Simulation summary

| compound | system | theory | remark | result |
|---|---|---|---|---|
| polar Pca2₁ phase of HfO2 with 3.12 cat.% Sr and compensating vacancies on 1.56% of O sites | clamped to the polar phase's (001) plane at -1% biaxial strain, in its own lowest orientation, one quasi-random Hf31SrO63 cell | HSE06 on r2SCAN+rVV10 geometries | not checked against measurements | energy above the polar Pca2_1 film 0.0 meV per formula unit |
| unpassivated Si(111)-2×2 surface with silicon adatoms | reaction As2(g) → As2* (adsorption of a growth species), 1.54 nm² cell | r2SCAN+rVV10 | not checked against measurements; a bond of the slab itself opens; includes a rearrangement of the surface | adsorption energy E_ads (negative if bound) -3.29 eV |